Computed values

1. SrPb3Ba2B2N6 (space group I4mm, no. 107): PET-MAD-S 1.6 (machine-learned potential) (remark: doubtful: the cell and its end members may not have kept one structure) alloy formation enthalpy from the P4/mmm parent compounds Sr2BaBN3 and Pb2BaBN3 -28.84 meV atom⁻¹